{"compound": "TaSi2", "space_group": "P6222", "system": "interstitial Au", "method": "RPBE on r²SCAN geometries", "remark": "not checked against measurements", "impurity formation energy of Au with μ_Au = E_bulk(Au) [eV]": 4.55}
{"compound": "pentatitanium trisilicide (Ti₅Si₃)", "space_group": "P6₃/mcm", "system": "W substitutional on Si", "method": "optB86b-vdW on r²SCAN geometries", "remark": "not checked against measurements", "solution energy of W relative to bulk W and bulk Si [eV]": 3.25}
{"compound": "copper (Cu)", "space_group": "Fm3̄m", "system": "F at a vacancy trap site, F coordinated by 12 Cu, vacancy formation energy included, F from HF releasing H₂", "method": "PBEsol on rescaled r²SCAN geometries", "remark": "not checked against measurements; it has a very soft mode at the vacancy, so its vibrations are rough", "energy of solution corrected for zero-point vibrations using r2SCAN frequencies [eV]": 2.34}
{"compound": "hafnium nitride (HfN)", "space_group": "Fm3̄m", "system": "Zn substitutional on Hf", "method": "r²SCAN", "remark": "not checked against measurements", "solution energy of Zn relative to bulk Zn and bulk Hf [eV]": 3.16}